## Pt5Pd2Co2 [P-1, No. 2]
r²SCAN results
log moment slope with log volume: -0.05
hydrostatic bulk modulus: 216 GPa

## Co2Er5Te2 [Cmcm, No. 63]
r²SCAN results
remark: 4f moments left out
log moment slope with log volume: 2.17
hydrostatic bulk modulus: 65.3 GPa

## SnZn2Ti3 [Cmmm, No. 65]
r²SCAN results
log moment slope with log volume: 0.88
hydrostatic bulk modulus: 109 GPa

## Ga6IrCo5 [Cmmm, No. 65]
r²SCAN results
log moment slope with log volume: 2.62
hydrostatic bulk modulus: 188 GPa

## Ni5Ce [P6/mmm, No. 191]
r²SCAN results
log moment slope with log volume: 3.10
hydrostatic bulk modulus: 161 GPa

## IrMnSrGe2 [I-4m2, No. 119]
r²SCAN results
log moment slope with log volume: 0.57
hydrostatic bulk modulus: 79.8 GPa

## Al2Pt2PdFeTi2 [P-4m2, No. 115]
r²SCAN results
log moment slope with log volume: 1.48
hydrostatic bulk modulus: 185 GPa

## TiCr3Cu2S8 [R-3m, No. 166]
r²SCAN results
log moment slope with log volume: 0.57
hydrostatic bulk modulus: 96.2 GPa